Computed values

ferrous pyrophosphate (Fe2P2O7), (010) slab, ~12 Å thick, outermost Fe replaced by Co / HISS / largest local magnetic moment (spin contribution) 3.561 μ_B
Ba6Pd2Zn(11-20) (#162), 11.8 Å thick film / HISS (remark: doubtful: it includes the strain energy of another functional's geometry) / γ_surf 0.44 J/m^2
SrAu2SiSe4 (I222), (100) surface, 13.1 Å film / r2SCAN / electron affinity (EA) 3.60 eV
In6P4AsSb (P3m1), neutral Sb-on-In antisite (site 5 of 6), 36-atom cell / rev-vdW-DF2 (remark: doubtful) / cell spin magnetic moment 0.204 μ_B / largest local magnetic moment (spin contribution) 0.028 μ_B
Al7Cu (#225) / LDA (remark: doubtful: the k-mesh, or the interpolation on it, may be too coarse) / D(E) averaged from about 0.4 eV below to about 0.4 eV above EF 0.344 states/eV per atom
MoTaW4 (#164), neutral tungsten-on-tantalum antisite defect, 36-atom simulation cell / r2SCAN+D3(BJ)+SOC / D(E) averaged from about 0.4 eV below to about 0.4 eV above EF 0.388 states/eV per atom
CNTi2W2(100) (#119), 4.2 Å thick film / optPBE-vdW / work function 4.13 eV
Ag2AuGaLa4(10-10) (#166), 7.6 Å thick film / HSE06 / work function 2.91 eV
WP2 (Cmc21), Co substituting for W, 1 in 12 / PBEsol / energy of substitution 1.29 eV
TiPSe (Immm) / PBEsol / volume 16.0 Å³/atom
AgAu11Nb4 (#38), intermediate pair / PET-OMAD-S (machine-learned potential) / pair interaction energy (negative = attractive) -0.003 eV
ScZn2SbO6 (R3), Bi substituting for Sb, 1 in 4 / HSE06 / calculated maximum gap around the Fermi energy 3.715 eV / calculated occupied-unoccupied gap 3.715 eV
FeLaSi2(100) (#63), 4.1 Å thick film / PBEsol / calculated bandgap energy 0.00 eV
Hf5Pt3 (#140), neutral platinum vacancy (8-fold site), 32-atom simulation cell / r2SCAN+SOC / D(E) averaged from about 0.4 eV below to about 0.4 eV above EF 0.949 states/eV per atom
GeSeSnTe(010) (#160), 6.3 Å thick film / HSE06 / VBM depth below vacuum 4.69 eV
Cs2PdSeTe (#8) / HSE06 / lattice parameter along the a axis 9.071 Å / lattice parameter b 11.09 Å / unit-cell parameter c 3.976 Å
HfZr2C3, (10-10) film, about 11 Å thick ({211} on the underlying cubic axes), with Ge for the outermost C / HSE06 / work function 4.78 eV
Al3As4Ga (#121), silicon at the aluminum position (site 1 of 2), on 1 of 15 sublattice sites / BLYP (remark: doubtful: it includes the strain energy of another functional's geometry) / energy of substitution 2.61 eV
Ag2I6Te (#162), two-dimensional crystal, 2 ML / rVV10 / cleavage energy Ecl 0.30 J/m^2
GeO6ScTa(100) (#102), 9.3 Å thick film / r2SCAN+D3(BJ) / VBM depth below vacuum 8.10 eV
O12Sc6Te (#148), lead at the scandium position, on 1 of 12 sublattice sites / HSE06 / energy of substitution 8.67 eV
Ag2In (Pnma) / HSE06 / calculated bandgap energy 0.00 eV
Ir5Ta(010) (#65), 17.4 Å thick film / r2SCAN / work function 4.97 eV
hexagonal terbium(III) oxide / PBEsol+U / magnetic moment per atom 2.40 μB/atom
2H-gold, zinc on a lattice site, on 1 of 36 sublattice sites / r2SCAN (remark: doubtful) / energy of substitution -0.61 eV
Al8Cu2MoNb (#149), neutral copper vacancy (next to 9 Al and 3 Mo), 36-atom simulation cell / r2SCAN / mean outward displacement of first-shell atoms from the defect site -0.010 Å / largest displacement of a host atom 0.292 Å
Co2Rh (#227), palladium at the rhodium position, on 1 of 8 sublattice sites / PBEsol+DMFT / largest paramagnetic-state d-shell local moment at long times 0.944 μ_B / highest instantaneous on-site magnetic moment of the d electrons 1.667 μ_B
AlAuScZn, (110) slab, ~9 Å thick, outermost Zn replaced by Li / HSE06 / calculated bandgap energy 0.00 eV
Ba8Ca(100) (#139), 12.8 Å thick film / PBEsol (remark: doubtful: the cells may differ in a second way, such as a distortion that only some of them made, so their differences needn't come from the stated change) / D(E) averaged from about 0.2 eV below to about 0.2 eV above EF 1.951 states/eV per atom
Ca3Cd2Zn2 (#71) / PBEsol / volume 25.1 Å³/atom
S3TaTeW, bismuth at the tellurium position in a sheet, on 1 of 6 sublattice sites / mBEEF / D(E) averaged from about 0.4 eV below to about 0.4 eV above EF 0.459 states/eV per atom
alpha-Ga2O3 (R-3c), Hf substituting for Ga, 6.25% Hf / HSE06 / calculated maximum gap around the Fermi energy 4.241 eV / calculated occupied-unoccupied gap 0.000 eV [lab value: undoped Ga2O3 (α, corundum, R-3c): band gap 5.1 eV]